First-principles data

the polar Pca2₁ phase of ZrO<sub>2</sub> with 3.12 cat.% Ca and 3.12 cat.% W (stress-free, one quasi-random Zr30CaWO64 cell) was studied in PBEsol (remark: not checked against measurements), where its average high-frequency dielectric constant ε<sub>∞</sub> equals 5.55.

Pr-doped tetragonal (P42/nmc) HfO<sub>2</sub> with Pr on 18.8% of cation sites and compensating vacancies on 4.69% of O sites (stress-free, one quasi-random Hf26Pr6O61 cell) was studied in r²SCAN+rVV10 (remark: not checked against measurements; the tetragonal cell is distorted, and is tetragonal only on average; nearer to cubic than to tetragonal), where its average high-frequency dielectric constant ε<sub>∞</sub> equals 4.64.